Simulation summary

Ca2CdZnSe2S2 in C2 | vdW-DF | volume 30.6 Å³/atom
CaZnP in C2/m | LDA | volume 19.8 Å³/atom
MgZrN2 in R-3m, at 5 GPa | r²SCAN | volume 11.2 Å³/atom
orthorhombic Cu<sub>5</sub>Mg in Cmmm | EAM (force field) (remark: doubtful: it relaxed to a cell whose proportions differ from the given one's by over 8%) | volume 14.0 Å³/atom